Computed values

Crystal; Space group; System; Theory; Remark; Result
wurtzite aluminum nitride; -; C at the Al position, global-minimum configuration found for each charge state; DD-r2SCAN; not checked against measurements; "lowest principal elastic dipole moment at charge -1 and EF = Ev (positive sign: defect expands the lattice) -16.2 eV; middle principal elastic dipole moment at charge -1, Fermi level at VBM (sign convention: positive expands the crystal) -10.4 eV; maximum principal elastic dipole, charge -1, EF − E_VBM = 0 (positive for expansion) 6.9 eV"
diamond-cubic germanium; Fd-3m, cubic; defect pair of O at an interstitial site and a substitutional P atom, global-minimum configuration found for each charge state; HSE06; -; "lowest principal elastic dipole moment at charge +1 and EF = Ev (positive sign: defect expands the lattice) 0.0 eV; middle principal elastic dipole moment at charge +1, Fermi level at VBM (sign convention: positive expands the crystal) 0.3 eV; maximum principal elastic dipole, charge +1, EF − E_VBM = 0 (positive for expansion) 13.3 eV"
beta-silicon nitride; P63/m, hexagonal; Y at the Si position, global-minimum configuration found for each charge state; HSE06; "the supercell may bias an open shell's anisotropy; not checked against measurements"; "lowest principal elastic dipole moment at charge +1 and EF = Ev (positive sign: defect expands the lattice) 2.4 eV; middle principal elastic dipole moment at charge +1, Fermi level at VBM (sign convention: positive expands the crystal) 3.7 eV; maximum principal elastic dipole, charge +1, EF − E_VBM = 0 (positive for expansion) 31.9 eV"
fluorite calcium fluoride; -; O at the F position, global-minimum configuration found for each charge state; HSE06; "a doubtful state; not checked against measurements"; "lowest principal elastic dipole moment at charge +1 and EF = Ev (positive sign: defect expands the lattice) 0.9 eV; middle principal elastic dipole moment at charge +1, Fermi level at VBM (sign convention: positive expands the crystal) 4.1 eV; maximum principal elastic dipole, charge +1, EF − E_VBM = 0 (positive for expansion) 7.1 eV"
alpha-aluminum oxide; R-3c, rhombohedral; Ni at the Al position, global-minimum configuration found for each charge state; r2SCAN; not checked against measurements; "lowest principal elastic dipole moment at charge +1 and EF = Ev (positive sign: defect expands the lattice) -2.6 eV; middle principal elastic dipole moment at charge +1, Fermi level at VBM (sign convention: positive expands the crystal) -2.6 eV; maximum principal elastic dipole, charge +1, EF − E_VBM = 0 (positive for expansion) 5.4 eV"
wurtzite gallium nitride; P63mc, hexagonal; Cr at the Ga position, global-minimum configuration found for each charge state; DD-r2SCAN; not checked against measurements; "lowest principal elastic dipole moment at charge +1 and EF = Ev (positive sign: defect expands the lattice) -3.1 eV; middle principal elastic dipole moment at charge +1, Fermi level at VBM (sign convention: positive expands the crystal) 0.6 eV; maximum principal elastic dipole, charge +1, EF − E_VBM = 0 (positive for expansion) 0.6 eV"
C11b molybdenum disilicide; -; Sc at the Mo position; r2SCAN; not checked against measurements; "lowest principal value of the force dipole tensor (positive when it dilates the crystal) 7.1 eV; median of the three elastic dipole tensor eigenvalues (positive when the crystal tends to expand) 7.1 eV; P1 (elastic dipole principal values ordered P1 ≥ P2 ≥ P3, positive for dilatation of the crystal) 14.6 eV"
m-hafnia; -; Ag at an interstitial site, global-minimum configuration found for each charge state; HSE06; not checked against measurements; "lowest principal elastic dipole moment at charge +3 and EF = Ev (positive sign: defect expands the lattice) 9.5 eV; middle principal elastic dipole moment at charge +3, Fermi level at VBM (sign convention: positive expands the crystal) 19.2 eV; maximum principal elastic dipole, charge +3, EF − E_VBM = 0 (positive for expansion) 22.4 eV"
IGZO (InGaZnO4); P2/m, monoclinic; vanadium at the Ga position, ordered-cation model, ground-state structure for each q; HSE06; "the supercell may bias an open shell's anisotropy; not checked against measurements"; "lowest eigenvalue of the elastic dipole tensor in charge state 0 (positive for lattice expansion) 1.3 eV; intermediate principal elastic dipole component, charge 0 (sign convention: positive = expansive) 1.8 eV; highest principal component of the elastic dipole tensor, P_max (charge state 0, positive for expansion of the host) 2.4 eV"
rutile GeO2; P42/mnm; F on O's site next to a vacancy of O, in the lowest form on its migration path; PBEsol; "the pair may not be bound; a rival form or path lies close; not checked against measurements"; "lowest principal elastic dipole moment at charge +3 and EF = Ev (positive sign: defect expands the lattice) -6.2 eV; middle principal elastic dipole moment at charge +3, Fermi level at VBM (sign convention: positive expands the crystal) 10.8 eV; maximum principal elastic dipole, charge +3, EF − E_VBM = 0 (positive for expansion) 23.6 eV"
diamond cubic silicon; -; defect pair of F at an interstitial site and F at an interstitial site, global-minimum configuration found for each charge state; r2SCAN; -; "lowest eigenvalue of the elastic dipole tensor in charge state 0 (positive for lattice expansion) 1.1 eV; intermediate principal elastic dipole component, charge 0 (sign convention: positive = expansive) 1.6 eV; highest principal component of the elastic dipole tensor, P_max (charge state 0, positive for expansion of the host) 24.1 eV"
4H-silicon carbide; -; Cu at the Si position, global-minimum configuration found for each charge state; HSE06; not checked against measurements; "lowest principal elastic dipole moment at charge -1 and EF = Ev (positive sign: defect expands the lattice) 1.4 eV; middle principal elastic dipole moment at charge -1, Fermi level at VBM (sign convention: positive expands the crystal) 1.4 eV; maximum principal elastic dipole, charge -1, EF − E_VBM = 0 (positive for expansion) 13.8 eV"
monoclinic zirconium dioxide; -; Ir at the Zr position, global-minimum configuration found for each charge state; HSE06; not checked against measurements; "lowest principal elastic dipole moment at charge -1 and EF = Ev (positive sign: defect expands the lattice) -7.5 eV; middle principal elastic dipole moment at charge -1, Fermi level at VBM (sign convention: positive expands the crystal) -1.3 eV; maximum principal elastic dipole, charge -1, EF − E_VBM = 0 (positive for expansion) 5.4 eV"
cubic diamond (carbon); -; substitutional Na atom, global-minimum configuration found for each charge state; HSE06; the spin is unsure; "lowest principal elastic dipole moment at charge -1 and EF = Ev (positive sign: defect expands the lattice) 28.4 eV; middle principal elastic dipole moment at charge -1, Fermi level at VBM (sign convention: positive expands the crystal) 31.9 eV; maximum principal elastic dipole, charge -1, EF − E_VBM = 0 (positive for expansion) 32.7 eV"
anatase titanium dioxide; -; Co at the Ti position, global-minimum configuration found for each charge state; HSE06; "the supercell may bias an open shell's anisotropy; not checked against measurements"; "lowest principal elastic dipole moment at charge -2 and EF = Ev (positive sign: defect expands the lattice) 2.4 eV; middle principal elastic dipole moment at charge -2, Fermi level at VBM (sign convention: positive expands the crystal) 10.4 eV; maximum principal elastic dipole, charge -2, EF − E_VBM = 0 (positive for expansion) 10.4 eV"
B20 CoSi; P213; Ir on Co's site; r2SCAN; not checked against measurements; "lowest principal value of the force dipole tensor (positive when it dilates the crystal) 9.7 eV; median of the three elastic dipole tensor eigenvalues (positive when the crystal tends to expand) 9.7 eV; P1 (elastic dipole principal values ordered P1 ≥ P2 ≥ P3, positive for dilatation of the crystal) 10.6 eV"
wurtzite zinc oxide; -; P at the Zn position, global-minimum configuration found for each charge state; HSE06; not checked against measurements; "lowest principal elastic dipole moment at charge +3 and EF = Ev (positive sign: defect expands the lattice) 8.3 eV; middle principal elastic dipole moment at charge +3, Fermi level at VBM (sign convention: positive expands the crystal) 11.6 eV; maximum principal elastic dipole, charge +3, EF − E_VBM = 0 (positive for expansion) 11.6 eV"
wurtzite beryllium oxide; P63mc, hexagonal; defect pair of H at an interstitial site and F at the O position, global-minimum configuration found for each charge state; DD-r2SCAN; not checked against measurements; "lowest principal elastic dipole moment at charge -2 and EF = Ev (positive sign: defect expands the lattice) 16.8 eV; middle principal elastic dipole moment at charge -2, Fermi level at VBM (sign convention: positive expands the crystal) 18.8 eV; maximum principal elastic dipole, charge -2, EF − E_VBM = 0 (positive for expansion) 32.1 eV"
HZO (HfZrO4); Pc, monoclinic; Pt at the Hf position, chemically ordered alloy, most stable configuration at every charge state; HSE06; "the supercell may bias an open shell's anisotropy; not checked against measurements"; "lowest principal elastic dipole moment at charge -1 and EF = Ev (positive sign: defect expands the lattice) -3.0 eV; middle principal elastic dipole moment at charge -1, Fermi level at VBM (sign convention: positive expands the crystal) 1.0 eV; maximum principal elastic dipole, charge -1, EF − E_VBM = 0 (positive for expansion) 8.7 eV"
BN; F-43m; C on B's site next to a vacancy of B, in its lowest form at each charge; DD-r2SCAN; not checked against measurements; "lowest eigenvalue of the elastic dipole tensor in charge state 0 (positive for lattice expansion) -5.0 eV; intermediate principal elastic dipole component, charge 0 (sign convention: positive = expansive) -4.2 eV; highest principal component of the elastic dipole tensor, P_max (charge state 0, positive for expansion of the host) 6.5 eV"
θ-CuAl2; I4/mcm; Sc on Cu's site; r2SCAN; not checked against measurements; "lowest principal value of the force dipole tensor (positive when it dilates the crystal) 3.6 eV; median of the three elastic dipole tensor eigenvalues (positive when the crystal tends to expand) 13.4 eV; P1 (elastic dipole principal values ordered P1 ≥ P2 ≥ P3, positive for dilatation of the crystal) 22.1 eV"
rhombohedral LAO; R-3c, rhombohedral; H at an interstitial site, at the global minimum of its migration energy profile; r2SCAN; "rough, as the host's stress is far from linear; a rival form or path lies close; not checked against measurements"; "lowest principal elastic dipole moment at charge +1 and EF = Ev (positive sign: defect expands the lattice) 1.0 eV; middle principal elastic dipole moment at charge +1, Fermi level at VBM (sign convention: positive expands the crystal) 3.2 eV; maximum principal elastic dipole, charge +1, EF − E_VBM = 0 (positive for expansion) 11.2 eV"
alpha-quartz SiO2; P3221; N on O's site next to interstitial H, in its lowest form at each charge; HSE06; "the supercell may bias an open shell's anisotropy; not checked against measurements"; "lowest principal elastic dipole moment at charge +1 and EF = Ev (positive sign: defect expands the lattice) -0.9 eV; middle principal elastic dipole moment at charge +1, Fermi level at VBM (sign convention: positive expands the crystal) 0.0 eV; maximum principal elastic dipole, charge +1, EF − E_VBM = 0 (positive for expansion) 2.7 eV"
zinc-blende InP; F-43m; vacancy of In next to interstitial H, in its lowest form at each charge; HSE06; -; "lowest principal elastic dipole moment at charge -1 and EF = Ev (positive sign: defect expands the lattice) -4.8 eV; middle principal elastic dipole moment at charge -1, Fermi level at VBM (sign convention: positive expands the crystal) -3.1 eV; maximum principal elastic dipole, charge -1, EF − E_VBM = 0 (positive for expansion) -1.7 eV"
CuAu-type GaInAs2; -; Mn at the Ga position, chemically ordered alloy, most stable configuration at every charge state; HSE06; not checked against measurements; "lowest principal elastic dipole moment at charge -1 and EF = Ev (positive sign: defect expands the lattice) 1.5 eV; middle principal elastic dipole moment at charge -1, Fermi level at VBM (sign convention: positive expands the crystal) 1.5 eV; maximum principal elastic dipole, charge -1, EF − E_VBM = 0 (positive for expansion) 2.9 eV"
hcp titanium; -; substitutional Mn atom; PBEsol; this method missed its lab check; "lowest principal value of the force dipole tensor (positive when it dilates the crystal) -3.9 eV; median of the three elastic dipole tensor eigenvalues (positive when the crystal tends to expand) -3.6 eV; P1 (elastic dipole principal values ordered P1 ≥ P2 ≥ P3, positive for dilatation of the crystal) -3.6 eV"
magnesium oxide (MgO); Fm-3m, cubic; defect pair of F at the O position and B at the Mg position, global-minimum configuration found for each charge state; DD-r2SCAN; not checked against measurements; "lowest eigenvalue of the elastic dipole tensor in charge state 0 (positive for lattice expansion) -1.8 eV; intermediate principal elastic dipole component, charge 0 (sign convention: positive = expansive) 11.5 eV; highest principal component of the elastic dipole tensor, P_max (charge state 0, positive for expansion of the host) 22.4 eV"
hexagonal lanthana; -; Sn at an interstitial site, at the global minimum of its migration energy profile; r2SCAN; "a rival form or path lies close; not checked against measurements"; "lowest principal elastic dipole moment at charge +4 and EF = Ev (positive sign: defect expands the lattice) 10.5 eV; middle principal elastic dipole moment at charge +4, Fermi level at VBM (sign convention: positive expands the crystal) 10.5 eV; maximum principal elastic dipole, charge +4, EF − E_VBM = 0 (positive for expansion) 35.0 eV"
Si2N2O; Cmc21; Zn on Si's site, in its lowest form at each charge; DD-r2SCAN; "the supercell may bias an open shell's anisotropy; not checked against measurements"; "lowest eigenvalue of the elastic dipole tensor in charge state 0 (positive for lattice expansion) 4.5 eV; intermediate principal elastic dipole component, charge 0 (sign convention: positive = expansive) 10.2 eV; highest principal component of the elastic dipole tensor, P_max (charge state 0, positive for expansion of the host) 11.5 eV"
zinc-blende SiGe; -; Cu at the Si position, chemically ordered alloy, most stable configuration at every charge state; r2SCAN; not checked against measurements; "lowest principal elastic dipole moment at charge -2 and EF = Ev (positive sign: defect expands the lattice) -4.7 eV; middle principal elastic dipole moment at charge -2, Fermi level at VBM (sign convention: positive expands the crystal) 1.4 eV; maximum principal elastic dipole, charge -2, EF − E_VBM = 0 (positive for expansion) 1.4 eV"
C54 titanium disilicide; Fddd, orthorhombic; defect pair of a vacancy on the Ti sublattice and Mn at the Ti position, at the global minimum of its migration energy profile; RPBE; "a rival form or path lies close; not checked against measurements"; "lowest principal value of the force dipole tensor (positive when it dilates the crystal) -13.7 eV; median of the three elastic dipole tensor eigenvalues (positive when the crystal tends to expand) -11.5 eV; P1 (elastic dipole principal values ordered P1 ≥ P2 ≥ P3, positive for dilatation of the crystal) -7.9 eV"